At the DFT-r2SCAN level, the rubidium protactinium fluoride Rb2PaF7 [C2/c, #15] shows a mass density of 5.35 g/cm³, an energy above the convex hull of competing phases of -42 meV atom⁻¹ and a cohesive energy per atom of 5.17 eV/atom.
According to r2SCAN+U, Cs2Fe2O(AsO4)2 [P-3m1, #164] has a mass density of 4.51 g/cm³.
According to DFT-r2SCAN, the magnesium iridium oxide Mg3IrO6 [R3, #146] has a mass density of 5.74 g/cm³, an energy above the convex hull of competing phases of 24 meV atom⁻¹ and a cohesive energy per atom of 5.00 eV/atom.
According to DFT-r2SCAN, the Hf-Ga-Sn compound Hf2Ga2Sn [Fdd2, #43] has a mass density of 10.85 g/cm³, an energy above the convex hull of competing phases of 113 meV atom⁻¹, a cohesive energy per atom of 4.71 eV/atom and a Fermi-level density of states of 0.22 per eV per atom.
At the HSE06+D3 level, Ti2Br [R-3m] shows a mass density of 5.37 g/cm³ and an energy above the convex hull of competing phases of 427 meV atom⁻¹.
According to DFT-r2SCAN, TiCrBeB3 [Pbam] has a mass density of 4.61 g/cm³, an energy above the convex hull of competing phases of 163 meV atom⁻¹, a cohesive energy per atom of 5.64 eV/atom and a Fermi-level density of states of 0.31 per eV per atom.
According to DFT-r2SCAN, Hg6Ge3S11 [P1] has a mass density of 5.80 g/cm³, an energy above the convex hull of competing phases of 54 meV atom⁻¹ and a cohesive energy per atom of 2.59 eV/atom.
At the r2SCAN+U level, Cs5Co2O6(O2) [Immm, #71] shows a mass density of 3.93 g/cm³ and an energy above the convex hull of competing phases of 124 meV atom⁻¹.